{"compound": "Pb₅CdSeTe₅", "space_group": "P3m1", "system": "same cell size and shape as Pb₅ZnSeTe₅", "method": "DFT-r2SCAN", "effective mass of electrons [m_e]": 0.22}
{"compound": "C₄H₁₂F₄O₂Se₂Sn₂", "space_group": "P1̄", "system": "+2.4% [100] uniaxial strain", "method": "HSE06+D3", "remark": "doubtful: the cell may not be fully relaxed", "effective mass of electrons [m_e]": 1.28}